decomposition of surface-bound CH3CH2I to surface-bound CH2CH2I and H on Mo(110) with 10.7 coadsorbed O atoms per nm², 1.12 nm² cell / harmonic transition-state theory on optB88-vdW//rev-vdW-DF2 (remark: the same calculation in rev-vdW-DF2 missed its lab check on clean surfaces' barriers; the layer rearranges into a higher form than its reference, and a lower one may exist; the layer rearranges into a lower form than its reference; the layer has a lower arrangement that the search missed; the barrier may be too high, as the path starts above the reactants' lowest state; further bonds break past the saddle) / log₁₀(k_−1/s⁻¹), reverse step, per site with θ = 1 for each reacting adsorbate, T = 300 °C 5.8
Cu2O in Pn-3m, interstitial H, charge +1, Cs symmetry, local vibrational mode: the 2nd highest of 6 found about its light atoms, a bend or wag of H across its bond to O / PBEsol at r²SCAN's lattice (remark: the structure may be metastable in r2SCAN) / harmonic vibrational frequency 807 cm⁻¹
Ti(0001) (clean surface), surface Ti atom (bonded to 9 Ti, and to C and O of the adsorbate; level with the adsorbate-free surface's top heavy atom; one of 3 alike) beside the adsorbed product of the step CoCp(CO)2 → Co(C5H5)(CO)* + CO*, coverage 0.84 per nm² / RPBE ΔSCF on r²SCAN+rVV10 geometries (remark: its lab check passed, but had no case like this; the product may have lower forms) / Ti 2p3/2 binding energy (referenced to the Fermi level, calibrated to one measured line) 453.78 eV / Ti 2p3/2 chemical shift referenced to the substrate's own Ti 2p3/2 line 0.04 eV
Co segregated at the Σ9 (221)[1-10] symmetric tilt grain boundary in fcc Ir, one solute atom per 0.89 nm² / r²SCAN (remark: only its sign was checked against measurements) / free-surface minus interface segregation energy per solute atom (Rice-Wang, negative = embrittling), with the most stable site on either fracture surface -0.32 eV / Δ(2γ_int), solute at its most stable site on either fracture surface -0.06 J/m²
initially bare α-quartz SiO2(0001), closed by siloxane bridges, after replacing 4.9 O per nm² by S, 1.44 nm² cell / r²SCAN+rVV10 / back-bond scission count per cell 0
Ta in #229, Co on Ta's site at the 1/2⟨111⟩ 71° mixed dislocation, Burgers vector 1/2⟨111⟩, line along ⟨111⟩, glide plane (110), one defect per 8.5 Å of line / PBEsol / distance between Co and its closest neighboring atom in the bulk 2.77 Å / q_Löwdin(Co), bulk 0.42 e
As vacancy complexed with 2 H near the Al2O3/Ga-terminated GaAs(001) heterointerface, 1.7 Å into the GaAs from interface 1, the upper cation-terminated (001) face of GaAs against Al2O3 / HSE06 (remark: one site in one model) / total spin moment in charge state -2 1 μ_B / max. Hirshfeld spin per atom (Ga, q = -2) 0.18 μ_B
gaseous La(OAc)3, name: tris(acetato)lanthanum / ωB97M-V//ωB97X-D3(BJ) / O 2p AO contribution to the ionized MO (vertical ionization) 94 % / rms radius of the orbital vacated by ionization without geometry relaxation 2.7 Å
amorphous HfO2 surface with OH at an areal density of 6.7 nm⁻², surface Hf atom (bonded to 6 O, and to Cl of the adsorbate; 3.1 Å below the adsorbate-free surface's top heavy atom) beside the adsorbed product of the step O-H* + O-HfCl3* → (O)2HfCl2* + HCl (earlier: HfCl4 binds at O-H and loses Cl as HCl), coverage 0.84 per nm² / HSE06 ΔSCF on r²SCAN+rVV10 geometries (remark: its lab check passed, but had no case like this; one small patch, and a learned potential made the glass; the product may have lower forms; less sure for a transition metal in a compound) / Hf 4f7/2 chemical shift referenced to the substrate's own Hf 4f7/2 line 0.44 eV
adsorbed CO on Al/Cu-terminated θ-CuAl2(101), 1.41 nm² cell / rev-vdW-DF2 (remark: not checked against measurements) / coverage-averaged adsorption energy at 0.7/nm², per adsorbate, negative when stable -0.70 eV / coverage-averaged adsorption energy at 4.3/nm², per adsorbate, negative when stable -0.89 eV
a-In2O3, O atom (bonded to 5 In; 2.58 Å from the defect) at an O vacancy holding two H (charge 0; as two H on metals; the missing O was bonded to 3 In; nearest metals In at 2.2 Å, In at 2.3 Å, In at 2.4 Å, In at 3.2 Å and In at 3.2 Å) / r²SCAN (remark: not checked against measurements; a learned potential made the glass; with the core hole its sign may differ) / O 1s binding energy shift without final-state effects, relative to the O average in the defect-free film 0.18 eV / initial-state ΔBE(O 1s) vs. the same atom without the defect 0.26 eV
BN in F-43m, Br on N's site / HSE06 (remark: the host's gap may be too narrow) / (+/2+) thermodynamic transition level above the valence band edge 4.55 eV / (+/2+) thermodynamic transition level below the conduction band edge 1.24 eV / (0/+) thermodynamic transition level above the valence band edge 5.00 eV / (0/+) thermodynamic transition level below the conduction band edge 0.79 eV
amorphous Ga-Zn-O with Ga:Zn = 1:1, 13 O atoms (those within 4 Å of the defect) at interstitial H (charge -1; as H on metal; nearest metals Zn at 1.7 Å, Zn at 1.8 Å, Ga at 3.0 Å, Ga at 3.1 Å and Ga at 3.1 Å) / r²SCAN (remark: not checked against measurements; a learned potential made the glass; usually not the lowest form at this charge; without the cell's charged background, about 0.2 eV higher per unit of positive charge) / initial-state contribution to the mean oxygen 1s binding-energy shift from the same atoms in the absence of the defect -0.24 eV
binding of C9H7NO to [WO4]²⁻ in water to give [WO3(C9H6NO)(OH)]²⁻, ligand, in any protonation state: 8-hydroxyquinolinate / PBE0-D3(BJ)/SMD//B3LYP-D4 with 12 explicit outer waters (remark: not checked against measurements, and ωB97M-V/SMD's mean absolute error on binding constants is 2.5 log units) / log_10 K (25 °C) 2.5
the transition state of the gas-phase protolysis TaCl3I2 + HI → TaCl2I3 + HCl, singlet path / ωB97X-D3(BJ) / H···Cl separation in the nascent bond 1.63 Å / Mayer's bond order for the nascent hydrogen-chlorine bond 0.36
O vacancy with added H and F near the interface of orthorhombic Hf0.5Zr0.5O2(100) on amorphous SiO2, 0.7 Å into the orthorhombic Hf0.5Zr0.5O2 from interface 1 / HSE06 (remark: one site in one model; a lower state of another sort isn't counted; not checked against measurements) / passivation reaction energy (negative if exothermic) exchanging atoms with H2 molecules and F2 molecules (Fermi level at mid-gap of orthorhombic Hf0.5Zr0.5O2) -5.05 eV / passivation reaction energy (negative if exothermic) from HF (Fermi level at mid-gap of orthorhombic Hf0.5Zr0.5O2) -2.14 eV